Simulation summary

- trigonal cesium potassium copper fluoride (Cs3KCu2F9) (space group P-3m1): r2SCAN meta-GGA net moment 0.0 μB per atom